First-principles data

With HSE06 hybrid DFT, we obtain for Cd2SrK2O4 (No. 12) a calculated energy band gap of 2.73 eV.
Calculations on MgPb3S3Se (Cm) with HSE06 hybrid DFT yield a smallest interatomic separation of 2.663 angstrom.
Calculations on a neutral La vacancy defect (VLa) in BiAgLa2 (No. 123) (32-atom cell, from the pure elements) with GGA-PBEsol yield a ΔE_f of 1.70 eV.
Calculations on NiHfSiGe (No. 6) with r2SCAN meta-GGA yield a density of states N(E) averaged over approximately E_F ± 0.4 eV of 0.248 states/eV per atom and an energy of mixing ΔE_mix (reference states: HfNiSi2 and HfNiGe2, both in space group Cmcm) of 21.01 meV atom⁻¹.
With HSE06 hybrid DFT, we obtain for a substitutional Ir impurity at the Hg site (IrHg) in zinc-blende mercury sulfide (1 in 16) (remark: doubtful: the moment doesn't fit the electron count, so bands are partly filled on this k-mesh) a calculated energy gap between occupied and unoccupied states of 0.000 eV, a M_tot per cell of 2.75 μB and a maximum spin magnetic moment on a single atom of 1.535 μB.
Calculations on a substitutional vanadium impurity at the Ta site in W6TaTi (No. 123) (1 in 4) with HSE06 hybrid DFT yield a density of states N(E) averaged over approximately E_F ± 0.4 eV of 0.507 states/eV per atom.
With r2SCAN meta-GGA, we obtain for In2CuCo (No. 123) a cell parameter a of 3.205 angstrom and a c-axis lattice parameter of 6.170 angstrom.
Calculations on Cu2Sb2Se5 (No. 12) with PBEsol+D3(BJ) yield a density of states N(E) averaged over approximately E_F ± 0.2 eV of 0.545 states/eV per atom.
Calculations on a substitutional Cl impurity at the S site (ClS) (site 4 of 5) in ordered SnS1.25Te0.75 (No. 156) (1 in 15) with revTPSS yield a density of states N(E) averaged over approximately E_F ± 0.4 eV of 0.375 states/eV per atom.
Calculations on AlRbS2 (No. 40) with r²SCAN+SOC yield a calculated lowest direct band-gap energy E_dir of 3.845 eV.
Calculations on the (101) facet of CuAlSe2 (copper aluminum diselenide) (No. 84) (16.7 Å film) with r2SCAN meta-GGA yield an IP of 5.88 eV.
With vdW-DF, we obtain for a neutral F vacancy in YRhF6 (R-3) (32-atom cell) a M_tot per cell of 1 μB and a maximum spin magnetic moment on a single atom of 0.860 μB.